Computed values

Crystal  System  Method  Remark  Thermochemical threshold Eth(0 K) [eV]
process C2H(g) + e⁻ → C2(g) + H⁺(g) + 2e⁻  parent molecule: ethynyl radical  ωB97M-V//ωB97X-D3(BJ)  not checked against measurements  18.40
the gas-phase dissociative ionization e⁻ + LaFCl2 → LaCl2 + F⁺ + 2 e⁻  -  CCSD(T)//ωB97X-D3(BJ)  not checked against measurements  24.13
the gas-phase dissociative electron attachment e⁻ + MoO2(NH2)2 → MoO(NH2)2⁻ + O  -  PBE0-D3(BJ)//ωB97X-D3(BJ)  not checked against measurements  5.77
gas-phase ion-pair dissociation e⁻ + ReO3Br → ReO3⁺ + Br⁻ + e⁻  -  B2GP-PLYP-D3(BJ)//ωB97X-D3(BJ)  not checked against measurements  10.81